Calculated properties

* amorphous InGaZnO4 with a low mass density of 5.24 g cm⁻³, O atom (bonded to 2 Ga and 2 Zn; 2.85 Å from the defect) at an O vacancy holding one H (charge -1; as H on metal; the missing O was bonded to 2 Ga and 1 Zn; nearest metals Ga at 1.8 Å, Zn at 2.0 Å, Ga at 2.8 Å, Zn at 3.1 Å and Zn at 3.6 Å): LAK on r2SCAN geometries (remark: such values missed their lab check; a learned potential made the glass; it may ionize in a larger cell; metals trap two of the electrons, and in HSE06 such forms are almost never as stable as charge +1) ¹⁷O quadrupole coupling C_Q (eQV_zz/h) 2.16 MHz